When the transition state in the aqueous cleavage of the Y-O bond of YCl2(H2O)-OY(OH)2(H2O) (a cluster model of Y2O3) by water (3 further explicit waters, in pure water, hydrolysis; at this point: Y-O breaks) is calculated with B3LYP-D4/C-PCM, the distance between the central Y and the leaving O is 3.137 angstrom and the modulus of the imaginary frequency ωi is 132 cm-1.

We ran PBE0-D3(BJ) on gaseous Y(OSiMe3)3 and found that its Y-O bond distance, center to ligand is 2.042 angstrom, its central Y atomic charge from intrinsic atomic orbitals is 1.50 e and its q_Bader(Y), central atom is 2.27 e.

We ran B3LYP-D4/C-PCM on the second intermediate in the aqueous cleavage of the Y-O bond of Y(OH)2(H2O)-OSi(OH)3 (a cluster model of a silicate of Y) by F⁻ (3 further explicit waters, etchant at 1 mol/L, a path on which the metal first binds the new group; at this point: with the bond whole and a new group other than water on the metal) and found that its distance between the central Y and the leaving O is 2.485 angstrom, its Y–F distance to the incoming group is 2.113 angstrom and its angle subtended at the central atom by the added group and the leaving group is 172 degrees.

When the fourth intermediate in the aqueous cleavage of the Y-O bond of Y(OH)2(H2O)-OY(OH)2(H2O) (a cluster model of Y2O3) by H3PO4 (3 further explicit waters, etchant at 1 mol/L, a path on which the metal first binds the new group; at this point: with the bond whole and a new group other than water on the metal) is calculated with B3LYP-D4/C-PCM, the distance between the central Y and the leaving O is 2.283 angstrom.